DFT results

Ni substituting for V in V2HfMoO8 [Cmmm] (1 in 4) was studied in DFT-PBE, where its spin polarisation near the Fermi level equals 49.05 % and its largest local spin magnetic moment μ_spin equals 1.294 μ_B.